DFT results

CdThF6 (Fm-3m, no. 225), same cell size and shape as CaThF6
functional: HSE06 hybrid DFT
calculated smallest direct gap: 8.173 eV